At the LDA level, wurtzite-structure ZnO with 25% of its cation sites occupied by Ca ((0001)-oriented film at -3% epitaxial strain, biaxial, one Zn$_{36}$Ca$_{12}$O$_{48}$ special quasirandom structure, uniform switching through the hexagonal layered (h-BN-type) phase) (remark: the same calculation in r2SCAN+rVV10 missed its lab check; real films switch at far lower fields) shows an intrinsic coercive field from the path's steepest slope (forward) of 34.4 MV/cm and an intrinsic coercive field from the path's steepest slope (backward) of 36.6 MV/cm.